DFT (r2SCAN) run on near-interface Si dangling bond (back bonds to two Si, one O) with S added, HfO2/SiO2 on Si(001), bottom interface Si(001)/SiO2, no. 4, 0.5 Å on the Si side (remark: one site in one model; the site was built around H, so may be tight; a lower structure may be missing; its depth differs with its charge; not checked against measurements) finished: passivation reaction energy (negative if exothermic) exchanging atoms with orthorhombic S8 (Fermi level at mid-gap of Si) = -1.50 eV, energy of passivation by H2S with release of H2 (exothermic if negative), Fermi level at mid-gap of silicon = -1.22 eV